DFT results

Compound & Space group & System & lab value & Theory & Remark & Result \\
\hline
baddeleyite-type TiO$_{2}$ & P2$_{1}$/c & 12 GPa & TiO2 (akaogiite, P21/c) at ambient pressure: density 4.72 g/cm³ & DFT-PBEsol & - & cell length a 4.663 Å; lattice constant b 4.839 Å; c-axis lattice parameter 4.849 Å; density ρ 4.913 g/cm^3; avg. NN distance r$_{NN}$ 1.908 Å; shortest Ti–neighbor distance in the first coordination shell 1.873 Å \\
SrNi$_{2}$Al$_{2}$O$_{6}$ (strontium nickel aluminum oxide) & I4/mcm & - & - & PBE+U & - & cell length a 9.839 Å; c-axis lattice parameter 6.504 Å \\
Mn$_{2}$Ti$_{2}$Sb$_{2}$O$_{11}$ & C2/m & - & - & PBE+U & - & cell length a 14.71 Å; lattice constant b 3.740 Å; c-axis lattice parameter 10.28 Å; conventional unit cell angle β 133.5 degrees \\
21R-SiC & - & under uniaxial strain of -0.75% in the [1-100] direction & unstrained SiC (21R (ccchcch stacking), R3m): a = 3.073, c = 52.78 Å (hexagonal axes); unstrained SiC (4H, P63mc): density 3.2 g/cm³ & DFT-PBEsol & - & cell length a 3.065 Å; c-axis lattice parameter 52.93 Å; density ρ 3.233 g/cm^3; avg. NN distance r$_{NN}$ 1.879 Å; shortest C–neighbor distance in the first coordination shell 1.878 Å; longest C–X distance (X = first-shell neighbor) 1.894 Å \\
PdNi3Ag2Sn2 & Pm & +1.5% biaxial strain in the (010) plane & - & DFT-PBE & - & cell length a 4.756 Å; lattice constant b 4.409 Å; c-axis lattice parameter 6.036 Å; density ρ 9.651 g/cm^3; avg. NN distance r$_{NN}$ 2.696 Å; shortest Pd–neighbor distance in the first coordination shell 2.715 Å \\
Ni-Zn-Sn compound Ni$_{3}$Zn$_{3}$Sn$_{2}$ & Pmm2 & - & - & DFT-PBE & - & cell length a 4.326 Å; lattice constant b 5.713 Å; c-axis lattice parameter 4.900 Å; density ρ 8.359 g/cm^3; avg. NN distance r$_{NN}$ 2.565 Å \\
NbWSSe$_{3}$ & P3m1 & +1% biaxial strain parallel to (0001) & - & r2SCAN+D3(BJ) & - & cell length a 3.381 Å; c-axis lattice parameter 12.70 Å; density ρ 7.210 g/cm^3; avg. NN distance r$_{NN}$ 2.527 Å; shortest Nb–neighbor distance in the first coordination shell 2.465 Å; longest Nb–X distance (X = first-shell neighbor) 2.596 Å \\
SnSi$_{2}$O$_{6}$ & C2 & under uniaxial strain of +2% in the [100] direction & - & DFT (LDA) & - & cell length a 9.216 Å; lattice constant b 4.746 Å; c-axis lattice parameter 5.570 Å; density ρ 3.693 g/cm^3; avg. NN distance r$_{NN}$ 1.654 Å; shortest Si–neighbor distance in the first coordination shell 1.614 Å \\
Ta$_{2}$O$_{5}$ (tantalum oxide) & Pmm2 & - & Ta2O5 (phase not stated): density 8.2 g/cm³ (given as specific gravity) & DFT-PBE & - & cell length a 3.866 Å; lattice constant b 7.416 Å; c-axis lattice parameter 6.231 Å; density ρ 8.215 g/cm^3; avg. NN distance r$_{NN}$ 1.949 Å; shortest O–neighbor distance in the first coordination shell 1.929 Å \\
Au-Ag-Cu-In compound Au$_{9}$Ag$_{2}$CuIn$_{3}$ & P3m1 & 4 GPa & - & DFT-PBE & - & cell length a 4.536 Å; c-axis lattice parameter 16.75 Å; density ρ 13.34 g/cm^3; avg. NN distance r$_{NN}$ 2.701 Å; shortest Au–neighbor distance in the first coordination shell 2.558 Å; longest Au–X distance (X = first-shell neighbor) 3.366 Å \\
Pd-Ni compound PdNi & P-6m2 & non-spin-polarized & - & DFT-PBE & - & cell length a 2.694 Å; c-axis lattice parameter 4.243 Å; density ρ 10.29 g/cm^3; avg. NN distance r$_{NN}$ 2.630 Å \\
Li12Au4SO11 & Amm2 & - & - & DFT-PBEsol & - & cell length a 3.665 Å; lattice constant b 12.96 Å; c-axis lattice parameter 13.09 Å; density ρ 5.763 g/cm^3; avg. NN distance r$_{NN}$ 1.947 Å; shortest Au–neighbor distance in the first coordination shell 1.985 Å \\
face-centered cubic W & - & - & W (bcc, Im-3m): density 19.3 g/cm³ (wire); W (γ (fcc, A1), Fm-3m): a = 4.13 Å (film, 298 K) & DFT-r2SCAN & - & cell length a 4.021 Å; density ρ 18.78 g/cm^3; avg. NN distance r$_{NN}$ 2.843 Å; minimum nearest-neighbour distance for W 2.843 Å \\
MoGa4 & Immm & at 2 GPa & - & DFT-PBEsol & - & cell length a 3.821 Å; lattice constant b 5.880 Å; c-axis lattice parameter 7.372 Å; density ρ 7.516 g/cm^3; avg. NN distance r$_{NN}$ 2.429 Å \\
InGa$_{7}$Se$_{4}$S$_{4}$ & Cm & under uniaxial strain of -1% in the [010] direction & - & PBE+D3(BJ) & doubtful & cell length a 32.41 Å \\
FePtSb & P-62m & - & - & DFT-PBE & - & cell length a 7.655 Å; c-axis lattice parameter 3.028 Å; density ρ 12.08 g/cm^3; avg. NN distance r$_{NN}$ 2.690 Å; shortest Sb–neighbor distance in the first coordination shell 2.650 Å; longest Sb–X distance (X = first-shell neighbor) 3.028 Å \\